[r2SCAN] Al2PAsO8 (Cmmm, no. 65): computed band gap = 2.69 eV
[LAK] Ru4NbY3 (P4/mmm, no. 123): V/N = 19.6 Å³ per atom
[TASK] CaHe2SnF6 (Fm-3m): computed band gap = 8.55 eV
[r2SCAN] Sc6Mg2C (Fm-3m, no. 225): incompressibility = 63 GPa
[PBEsol] AuTi7 (P4/mmm, no. 123): lowest ω_opt(Γ) (< 0 if imaginary) = -65.58 cm^-1
[GFN1-xTB (tight binding)] zinc-blende Si0.5Ge0.5, +0.5% [110] uniaxial strain: V/N = 23.2 Å³ per atom
[SCAN+rVV10] La2Zn2GeSn (P-6m2): ΔEf = -0.77 eV per atom
[r2SCAN] CdAuNi2 (P4/mmm, no. 123), -1% [100] uniaxial strain: near-Fermi-level density of states (DOS, window half-width ≈ 0.2 eV) = 1.030 states/eV per atom, ⟨vF⟩ = 2.816 10⁵ m/s, elastic strain energy = 0.472 meV atom⁻¹, tension-positive uniaxial stress = -0.735 GPa